DFT results

single Cd adatom on a free-standing pristine InSe monolayer (as adsorbed) was studied in r2SCAN+rVV10, where its Bader charge on the Cd atom equals 0.09 e, its site-projected moment of Cd (Hirshfeld scheme) equals 0.00 μB, its N↑ − N↓ equals 0 μB and its distance of closest approach between Cd and Se atoms equals 3.48 angstrom.
F on Se's site in Ge4Se3S (P-1) (an ordered alloy, on the 2i site with 3 Ge neighbours at a mean 2.57 Å) was studied in r2SCAN+rVV10 with HSE06 band edges (remark: this method missed its lab check on levels), where its zero-phonon transition energy for electron capture by the q = 0 defect equals 0.79 eV, its lattice relaxation energy for electron capture by the 0 charge state equals 0.21 eV, its mean phonon energy of the q → q − 1 electron-capture transition with q = 0 equals 22 meV, its lower-bound estimate of the Huang–Rhys parameter S for electron trapping in charge state 0 equals 9.8, its classical barrier for electron capture by multiphonon emission at a center of charge 0 equals 0.39 eV and its emission linewidth at 300 K for electron capture by the 0 charge state equals 0.25 eV.